Simulation summary

We ran DFT (PBEsol) on Ag2POF5 [Imm2] and found that its E_form is -1.73 eV/atom.